Crystal  System  Method  Remark  N 1s binding energy (referenced to the vacuum level of the adsorbate-free surface, calibrated to one measured line) [eV]  N 1s BE shift from the substrate signal [eV]
clean β-Si3N4(0001) slab  N atom (bonded to C and W) of intact adsorbed W(NtBu)2(NMe2)2, areal coverage of 0.67 per square nanometer  PBEsol ΔSCF on r²SCAN+rVV10 geometries  its lab check passed, but had no case like this; the surface is metastable, as it has a lower form; partly dissociated, with a bond stretched by over 18%; less sure, as electrons probably drifted into a level that the hole pulls down  403.47  0.65